Task: estimate the r2SCAN+rVV10 result for Ru$_{2}$SiO$_{7}$ (space group No. 17).
Answer: calculated band gap E$_{g}$ 0.00 eV